an ordered Cd$_{0.5}$Zn$_{0.5}$Se(0 1 0) slab (Pmc2$_{1}$) (d$_{slab}$ = 7.2 Å) was studied in PBEsol+U, where its conduction band minimum below the vacuum level equals 4.08 eV.

Within vdW-DF-cx, a sheet of α-SnO (P4/nmm) (3 layers) is found to have a conduction band minimum below the vacuum level of 3.92 eV. When SnO (P4/nmm) is measured, the electron affinity is 3.8 eV (printed film about 4 nm thick, UPS).

an ordered Hf$_{0.5}$Ti$_{0.5}$O$_{2}$(1 0 0) slab (I$\bar{4}$m2) (d$_{slab}$ = 3.9 Å) was studied in PBE, where its conduction band minimum below the vacuum level equals 3.47 eV.

Within PBE, a N$_{5}$Sc$_{4}$Y(1 0 0) slab (C2/m) (d$_{slab}$ = 13.9 Å) is found to have a conduction band minimum below the vacuum level of 3.57 eV.

Within PBEsol, a Ga$_{2}$InN$_{3}$(1 0 0) slab (Cmc2$_{1}$) (d$_{slab}$ = 9.9 Å) is found to have a conduction band minimum below the vacuum level of 4.88 eV.

a BGeLiO$_{4}$(1 0 0) slab (I$\bar{4}$) (d$_{slab}$ = 9.1 Å) was studied in LDA, where its conduction band minimum below the vacuum level equals 4.29 eV.

A sheet of MgAl2H8 was studied in SCAN, where its conduction band minimum below the vacuum level equals 2.88 eV.

The (010) surface of Mg3Se2S (Cmc21) (10.8 Å film) was studied in r2SCAN, where its conduction band minimum below the vacuum level equals 3.13 eV.

Within r2SCAN, an α-cristobalite GeO$_{2}$(0 0 1) slab (d$_{slab}$ = 7.2 Å) is found to have a conduction band minimum below the vacuum level of 5.48 eV.

Within r2SCAN, a 2D form of ordered Sb$_{2}$Se$_{1.5}$Te$_{1.5}$ (P2/m) (N = 2 layers) is found to have a conduction band minimum below the vacuum level of 4.69 eV.

A 2D form of Se$_{3}$Zr (P2$_{1}$/m) (1-layer slab) was studied in PBE+D3(BJ), where its conduction band minimum below the vacuum level equals 4.94 eV.

Within PBE+D3(BJ), a 2D form of ordered GaSe$_{0.5}$S$_{0.5}$ (P$\bar{3}$m1) (N = 2 layers) is found to have a conduction band minimum below the vacuum level of 4.04 eV.

Within PBE, an ordered MgTe$_{0.25}$Se$_{0.75}$(11$\bar{2}$0) slab (R3m) (d$_{slab}$ = 6.5 Å) is found to have a conduction band minimum below the vacuum level of 3.36 eV.

The (10-10) surface of SiSn (P63mc) (7.3 Å film, hydrogen-capped) was studied in PBE, where its conduction band minimum below the vacuum level equals 3.59 eV.

Within LDA, an Al$_{2}$O$_{3}$(0001) slab (P3$_{1}$21) (d$_{slab}$ = 11.0 Å) is found to have a conduction band minimum below the vacuum level of 3.87 eV. In experiments on Al2O3 (amorphous), the electron affinity is 3 eV.

Within PBE, an AsCaFe$_{2}$P(1 0 0) slab (I4mm) (d$_{slab}$ = 3.9 Å) (remark: doubtful) is found to have a conduction band minimum below the vacuum level of 4.64 eV.

a zinc-blende CdS(1 1 0) slab (d$_{slab}$ = 14.5 Å) was studied in PBE+D3, where its conduction band minimum below the vacuum level equals 4.55 eV. Experiment gives CdS (P63mc) an electron affinity of 4.5 eV (n-type).

A 2D form of 1T-Se$_{2}$Sn (P$\bar{3}$m1) (N = 4 layers) was studied in PBE+D3(BJ), where its conduction band minimum below the vacuum level equals 5.28 eV. When Se2Sn (P-3m1) is measured, the electron affinity is 5.18 eV (n-type).

The (10-11) surface of GaAlO3 (R-3) (8.1 Å film) was studied in LDA, where its conduction band minimum below the vacuum level equals 5.00 eV.

Within rev-vdW-DF2, a sheet of 1T-HfS2 (P-3m1) (5 layers) is found to have a conduction band minimum below the vacuum level of 5.40 eV.

Within r2SCAN, a 2D form of Hf$_{2}$S$_{3}$Se$_{3}$Zr is found to have a conduction band minimum below the vacuum level of 5.10 eV.

a C$_{2}$SiTi(11$\bar{2}$0) slab (P6$_{3}$mc) (d$_{slab}$ = 8.1 Å) was studied in LDA, where its conduction band minimum below the vacuum level equals 3.99 eV.

Within PBEsol, the (001) surface of rutile ZnF2 (P42/mnm) (6.3 Å film) is found to have a conduction band minimum below the vacuum level of 4.31 eV.

a C$_{2}$KLaO$_{6}$(1 0 0) slab (Pmn2$_{1}$) (d$_{slab}$ = 7.7 Å) was studied in PBEsol, where its conduction band minimum below the vacuum level equals 2.33 eV.

an O$_{2}$Rb$_{2}$Sn(1 0 0) slab (P2$_{1}$2$_{1}$2$_{1}$) (d$_{slab}$ = 8.8 Å) was studied in PBE, where its conduction band minimum below the vacuum level equals 0.84 eV.

an ordered Zr$_{0.5}$Ti$_{0.5}$O$_{2}$(0 0 1) slab (P2/c) (d$_{slab}$ = 12.7 Å) was studied in HSE06, where its conduction band minimum below the vacuum level equals 3.22 eV.

Within PBE+D3(BJ), a 2D form of HfS$_{5}$SeSn$_{2}$ (Cm) (N = 2 layers) is found to have a conduction band minimum below the vacuum level of 5.57 eV.

Within PBE, a neutral tellurium vacancy (next to 3 Bi) in a sheet of Bi$_{3}$SbSe$_{3}$Te$_{3}$ (supercell of 20 atoms) (remark: doubtful) is found to have a conduction band minimum below the vacuum level of 4.65 eV.

a c-BP(1 1 0) slab (d$_{slab}$ = 16.0 Å) was studied in PBEsol, where its conduction band minimum below the vacuum level equals 5.21 eV.

a zinc-blende InSb(1 1 0) slab (F$\bar{4}$3m) (d$_{slab}$ = 4.7 Å) was studied in TPSS, where its conduction band minimum below the vacuum level equals 3.66 eV. When it is measured, the electron affinity is 4.59 eV (single crystal, (110) face, photoelectric threshold minus gap).

Within PBE, an anatase-type O$_{2}$Zr(1 1 0) slab (d$_{slab}$ = 7.1 Å) is found to have a conduction band minimum below the vacuum level of 2.59 eV. When O2Zr (phase not stated) is measured, the electron affinity is 2.07 eV.

A sheet of BiSbSeTe2 (R3m) (2 layers) was studied in PBE0@PBE (remark: doubtful), where its conduction band minimum below the vacuum level equals 3.78 eV.